formula	case	functional	remark	base-10 logarithm of the unimolecular rate constant from the adsorbed state in s⁻¹ at 250 °C
a-Si3N4 surface at coverages of 4.3 nm⁻² for F and 4.3 nm⁻² for NH	reaction Hf(MeCp)2Me(OMe) → Hf(MeCp)2(OMe)* + Me* (opening one of the surface's Si-N bonds; Hf(MeCp)2Me(OMe) = methoxo(methyl)bis(methylcyclopentadienyl)hafnium), at a gas pressure of 10 Pa, in a 1.16 nm² simulation cell	transition-state theory on HSE06-D3(BJ)//r2SCAN+rVV10	r2SCAN+rVV10 missed its lab check on sticking probabilities; its edge-sharing tetrahedra may be unusually reactive; one patch of a glass that a learned potential made; the saddle may be that of another motion; the slab has a lower form; with estimated vibrations	-1.9
amorphous HfO2 with 6.7 OH per nm²	reaction O-[C3H9Si]* + HfI4 → O-HfI3* + [C3H9Si]I at a full inhibitor layer of (dimethylamino)trimethylsilane (bound by SiMe3(NMe2) + H* → SiC3H9* + C2H7N; 2.5 per nm²), 1.19 nm² cell, gas at 10 Pa	transition-state theory on r2SCAN+rVV10	not checked against measurements; one patch of a glass that a learned potential made; with estimated vibrations	-8.0
bare W(110) surface	reaction Si(OH)(OtBu)3 → Si(OH)(OtBu)2* + OtBu* (Si(OH)(OtBu)3 = tris(tert-butoxy)(hydroxy)silane) at a full inhibitor layer of (dimethylamino)trimethylsilane (bound by SiMe3(NMe2) → SiC5H14N* + ½ H2; 2.0 per nm²), less one molecule per cell,, at a gas pressure of 10 Pa, in a 1.48 nm² simulation cell	transition-state theory on optB88-vdW//r2SCAN+rVV10	not checked against measurements; an unconfirmed saddle; with estimated vibrations	-11.1
amorphous InGaZnO4 surface with an OH density of 6.9 nm⁻²	reaction Hf(MeCp)2Me(OMe) → Hf(MeCp)2(OMe)* + Me* (with one of the surface's OH pulled off it and onto the Hf in the product's settled form, so that the unit has no bond to the surface; Hf(MeCp)2Me(OMe) = methoxo(methyl)bis(methylcyclopentadienyl)hafnium), at a gas pressure of 10 Pa, in a 1.16 nm² simulation cell	transition-state theory on rev-vdW-DF2//r2SCAN+rVV10	this method missed its lab check on sticking probabilities; one patch of a glass that a learned potential made; the slab has a lower form; with estimated vibrations	6.6